DFT results

We ran r²SCAN+D4 on rhombohedral arsenic telluride (+2.25% biaxial strain in the (0001) plane, other dimensions held) and found that its E$_{strained}$ − E$_{unstrained}$ is 9.846 meV atom⁻¹ and its half-trace of the in-plane stress tensor (compression negative) is 2.399 GPa.
When B2 PdAl (+0.8% biaxial strain in the (001) plane) is calculated with MS-PBEl (remark: doubtful: the k-mesh, or the interpolation on it, may be too coarse), the E$_{strained}$ − E$_{unstrained}$ is 0.384 meV atom⁻¹ and the half-trace of the in-plane stress tensor (compression negative) is 0.753 GPa.
When Rb$_2$K$_2$AgAuP$_2$ [Pm, monoclinic] (+1.5% biaxial strain in the (010) plane) is calculated with MACE-MPA-0 (machine-learned potential), the E$_{strained}$ − E$_{unstrained}$ is 1.484 meV atom⁻¹ and the half-trace of the in-plane stress tensor (compression negative) is 0.513 GPa.
We ran PET-MAD-S 1.6 (machine-learned potential) on Mg$_2$Ta$_2$O$_7$ [C2/m, monoclinic] (-1.5% uniaxial strain along [100]) and found that its E$_{strained}$ − E$_{unstrained}$ is 1.536 meV atom⁻¹ and its stress along the uniaxial loading direction (positive for tension) is -2.429 GPa.
When Zn$_3$P$_2$O$_8$ [P-1, triclinic] (-0.75% uniaxial strain along [010]) is calculated with MACE-MPA-0 (machine-learned potential), the E$_{strained}$ − E$_{unstrained}$ is 0.156 meV atom⁻¹ and the stress along the uniaxial loading direction (positive for tension) is -0.564 GPa.
We ran PET-MAD-S 1.6 (machine-learned potential) on UCd$_2$O$_5$ [C2/c, monoclinic] (+2% biaxial strain in the (001) plane) and found that its E$_{strained}$ − E$_{unstrained}$ is 4.076 meV atom⁻¹ and its half-trace of the in-plane stress tensor (compression negative) is 2.331 GPa.
We ran GGA-PBEsol on InAl$_3$Sb$_2$As$_2$ [R3m, rhombohedral] (-1.5% biaxial strain in the (0001) plane) and found that its E$_{strained}$ − E$_{unstrained}$ is 4.665 meV atom⁻¹ and its half-trace of the in-plane stress tensor (compression negative) is -1.834 GPa.
We ran MACE-MPA-0 (machine-learned potential) on PuAl$_3$ [Pm-3m, cubic] (+4.5% biaxial strain in the (001) plane, other dimensions held) and found that its E$_{strained}$ − E$_{unstrained}$ is 40.08 meV atom⁻¹ and its half-trace of the in-plane stress tensor (compression negative) is 6.569 GPa.
When LaRu4Sb12 [Im-3] (+1.5% uniaxial strain along [001]) is calculated with PET-OMAD-S (machine-learned potential), the E$_{strained}$ − E$_{unstrained}$ is 2.491 meV atom⁻¹ and the stress along the uniaxial loading direction (positive for tension) is 2.211 GPa.
We ran GGA-PBEsol on CoNi$_3$Cu$_2$ [P3m1, trigonal] (+2.4% uniaxial strain along [11-20], other dimensions held) (remark: doubtful) and found that its E$_{strained}$ − E$_{unstrained}$ is 6.406 meV atom⁻¹.
When Y$_4$GeBiSe$_2$ [Imma, orthorhombic] (-3% biaxial strain in the (001) plane) is calculated with PET-MAD-S 1.6 (machine-learned potential), the E$_{strained}$ − E$_{unstrained}$ is 26.78 meV atom⁻¹ and the half-trace of the in-plane stress tensor (compression negative) is -5.924 GPa.
We ran GGA-PBEsol on ordered Sn$_{0.75}$Ge$_{0.25}$Se [R3m, rhombohedral] (+1% uniaxial strain along [0001]) and found that its E$_{strained}$ − E$_{unstrained}$ is 0.234 meV atom⁻¹ and its stress along the uniaxial loading direction (positive for tension) is 0.314 GPa.
We ran GGA-PBEsol on tantalum diarsenide [C2/m, monoclinic] (-2% biaxial strain in the (001) plane) and found that its E$_{strained}$ − E$_{unstrained}$ is 14.74 meV atom⁻¹ and its half-trace of the in-plane stress tensor (compression negative) is -6.704 GPa.
We ran r2SCAN meta-GGA on In$_6$N$_4$PAs [P3m1, trigonal] (-1% biaxial strain in the (0001) plane) (remark: doubtful) and found that its E$_{strained}$ − E$_{unstrained}$ is 2.397 meV atom⁻¹.
When Ag7Cu [R-3m] (-1% biaxial strain in the (0001) plane) is calculated with r2SCAN meta-GGA (remark: doubtful), the E$_{strained}$ − E$_{unstrained}$ is 2.071 meV atom⁻¹.
When A15 Ta3Au [Pm-3n] (-1.2% uniaxial strain along [110]) is calculated with EAM (force field), the E$_{strained}$ − E$_{unstrained}$ is 0.959 meV atom⁻¹ and the stress along the uniaxial loading direction (positive for tension) is -1.352 GPa.
When FeZn6 [Fm-3m] (+3% biaxial strain in the (111) plane) is calculated with MACE-MPA-0 (machine-learned potential), the E$_{strained}$ − E$_{unstrained}$ is 13.57 meV atom⁻¹ and the half-trace of the in-plane stress tensor (compression negative) is 4.479 GPa.
We ran MACE-MPA-0 (machine-learned potential) on Rb$_3$CrTe$_4$ [I-43m, cubic] (-1.5% biaxial strain in the (001) plane) and found that its E$_{strained}$ − E$_{unstrained}$ is 1.484 meV atom⁻¹ and its half-trace of the in-plane stress tensor (compression negative) is -0.363 GPa.
We ran PET-OMat-S (machine-learned potential) on Sr$_2$Au$_{10}$AlGa [P-4m2, tetragonal] (-3% uniaxial strain along [001]) and found that its E$_{strained}$ − E$_{unstrained}$ is 6.751 meV atom⁻¹ and its stress along the uniaxial loading direction (positive for tension) is -3.567 GPa.
When Rb$_2$Al$_2$PbSn [P4mm, tetragonal] (+2.25% shear strain between [110] and [001]) is calculated with vdW-DF-C09, the E$_{strained}$ − E$_{unstrained}$ is 0.442 meV atom⁻¹ and the σ$_{shear}$ is 0.198 GPa.
We ran PET-OMAD-S (machine-learned potential) on ordered HgSe$_{0.125}$Te$_{0.875}$ [Pmm2, orthorhombic] (-2.4% biaxial strain in the (001) plane) and found that its E$_{strained}$ − E$_{unstrained}$ is 3.695 meV atom⁻¹ and its half-trace of the in-plane stress tensor (compression negative) is -0.769 GPa.
When TiSn$_3$SSe$_7$ [P3m1, trigonal] (-0.75% biaxial strain in the (0001) plane) is calculated with r²SCAN+D3(BJ), the E$_{strained}$ − E$_{unstrained}$ is 1.253 meV atom⁻¹ and the half-trace of the in-plane stress tensor (compression negative) is -1.089 GPa.
We ran r²SCAN+D3(BJ) on 3R-gallium selenide (+0.8% uniaxial strain along [1-100]) and found that its E$_{strained}$ − E$_{unstrained}$ is 0.445 meV atom⁻¹ and its stress along the uniaxial loading direction (positive for tension) is 0.781 GPa.
We ran GGA-PBEsol on Cd4 S2 Se1 Te1 [Amm2] (+0.8% biaxial strain in the (100) plane) and found that its E$_{strained}$ − E$_{unstrained}$ is 0.769 meV atom⁻¹ and its half-trace of the in-plane stress tensor (compression negative) is 0.653 GPa.